Computed values

With r²SCAN, we obtain for Ca2MgTeSe2 (Immm, no. 71) a mean atomic volume of 26.1 Å³ per atom.
With HSE06, we obtain for Li2CaPr2B3ON3Te4 (C2, no. 5) (remark: 4f levels left out) a calculated electronic band gap of 0.00 eV.
Calculations on a (112)-oriented ZrIrSi surface (Pnma, no. 62) with PBEsol yield a surface energy of 2.31 J m-2.
Calculations on a (0001)-oriented Gd4Bi2O9 surface (P-3m1, no. 164) with r²SCAN yield a valence band maximum below the vacuum level of 5.35 eV.
Calculations on WTeSe (P21/m, no. 11) with r²SCAN+rVV10 yield a shear modulus of 26 GPa and a Young's modulus of 64 GPa.
With r²SCAN, we obtain for the (112) surface of NbPtAl (Cmcm) a work function Φ of 4.26 eV.
With r²SCAN+rVV10, we obtain for a (10-11)-oriented Ir2Sb3As3 surface (R-3, no. 148) a work function Φ of 4.77 eV.
With r²SCAN, we obtain for Zr3N4 (R-3m) an enthalpy of formation of -1.76 eV atom⁻¹.
With r²SCAN+U, we obtain for cobaltic oxide (Co2O3) (I41/amd, no. 141) an enthalpy of formation of -1.14 eV atom⁻¹.
Calculations on Li3V4B10F2 (R-3m, no. 166) with r²SCAN yield an enthalpy of formation of -1.18 eV atom⁻¹.
Calculations on Sc2Mo3O12 (C2/c) with r²SCAN yield a theoretical density of 4.62 g/cm³ and a cohesive energy (E_coh) of 6.08 eV atom⁻¹.
Calculations on NiCu (R-3m, no. 166) with r²SCAN yield a theoretical density of 9.28 g/cm³, an E_hull (compound itself excluded from the hull) of 30 meV atom⁻¹, a cohesive energy (E_coh) of 4.24 eV atom⁻¹ and a DOS(EF) of 1.00 per eV per atom.
With HSE06, we obtain for strontium metatantalate (SrTa2O6) (Pbcn, no. 60) a calculated minimum direct band gap of 6.02 eV and a calculated SOC-corrected band gap of 5.96 eV. Experimentally, SrTa2O6 (orthorhombic, Pnma) has a band gap of 4.4 eV. Experimentally, SrTa2O6 (phase not stated) has a band gap of 4.4 eV (powder).
With r²SCAN, we obtain for InIrO4 (Cmmm, no. 65) a mean atomic volume of 11.9 Å³ per atom.
With a learned potential (on structures that it relaxed and DFT didn't), we obtain for SrLaAlGeO6 (P4mm, no. 99) (ion: H, by: interstitial, directions: 1) a MLIP migration barrier of interstitial H along the lowest-energy path of 0.38 eV.
With r²SCAN, we obtain for RbSc2Ti3N6 (P63/mmc) a theoretical density of 4.86 g/cm³, an E_hull (compound itself excluded from the hull) of 14 meV atom⁻¹, a cohesive energy (E_coh) of 6.02 eV atom⁻¹ and a DOS(EF) of 0.11 per eV per atom.
With r²SCAN, against HSE06's band edges, we obtain for interstitial Ag in MgAl2O4 (P4122) a donor energy level below the bottom of the conduction band of 0.81 eV, an acceptor ionization energy of 6.25 eV and a depth of the defect's deepest level from the nearer band edge of 1.80 eV.
With r²SCAN, we obtain for L12 Pd3Au (Pm-3m, no. 221) a shear modulus of 48 GPa and a Young's modulus of 131 GPa.
With r²SCAN, we obtain for a (012)-oriented Ni4Ge3Si surface (P21/m, no. 11) (without spin polarization) a work function Φ of 4.74 eV.
Calculations on Rh6ZnAl5 (Immm, no. 71) with r²SCAN yield a compression modulus of 213 GPa.
Calculations on Na2TaNbO6 (R3) (element: Na) with r²SCAN yield a binding energy of the most weakly bound Na atom of 5.58 eV, an extraction voltage of the most weakly bound Na atom of 5.58 V, a decrease in cell volume on removing the least strongly bound Na atom of -8.7 Å³, a change in total magnetization of the cell upon extraction of one sodium atom of 1 Bohr magnetons and a Na deintercalation onset voltage of 5.58 V.
Calculations on a (111)-oriented ThRu2B2 surface (Fddd, no. 70) (sites: 1) with RPA, on RPBE's structures yield a RPA adsorption energy of H of -0.80 eV, a RPA adsorption energy of N of -1.08 eV and an adsorption energy difference (H minus N) in the random phase approximation of 0.28 eV.
Calculations on an interstitial H atom (H_i) in MoReB2 (I41md, no. 109) with r²SCAN yield an E_bind (single H interstitial) of -1.46 eV, a relaxation volume Ω_rel of an interstitial hydrogen atom of 3.9 Å³ and a change in the cell's net magnetic moment due to a single hydrogen interstitial of 0.00 Bohr magnetons.
With r²SCAN, we obtain for a (001)-oriented Ca3Sc8ThO16 surface (P21, no. 4) a work function Φ of 3.21 eV.
With r²SCAN+U, we obtain for Al4Mo2O9 (C2/m, no. 12) a compression modulus of 186 GPa.
Calculations on W8ReAl2Si6 (I4mm) with r²SCAN yield a compression modulus of 252 GPa.
With r²SCAN, we obtain for Nb3SeS4 (R3m, no. 160) an enthalpy of formation of -1.26 eV atom⁻¹.
Calculations on an interstitial Cu atom (Cu_i) in MoTeO6 (Pc, no. 7) with r²SCAN (remark: may include the filling of a band) yield an E_bind (single Cu interstitial) of -0.41 eV.
With r²SCAN, we obtain for a (210)-oriented B2 FeCo surface (Pm-3m, no. 221) a work function Φ of 4.33 eV.
With HSE06, we obtain for Ba7PtTi32O72 (Amm2) a calculated electronic band gap of 3.35 eV.
With r²SCAN, we obtain for a (01-14)-oriented Pt2Ti3Mo2N4 surface (P-3m1, no. 164) (slab: large) a DFT-r2SCAN adsorption energy of atomic hydrogen of -0.56 eV, an energy of adsorption of OH (r²SCAN meta-GGA) of -1.19 eV and a r²SCAN adsorption energy difference ΔE_H − ΔE_OH of 0.63 eV.
Calculations on the (001) surface of MgPd7Si2 (I4/mmm) with RPA, on RPBE's structures yield a RPA adsorption energy of H of -0.33 eV, a ΔE_ads of CO at the RPA level of -1.10 eV and a RPA relative adsorption energy Ead(H) − Ead(CO) of 0.77 eV.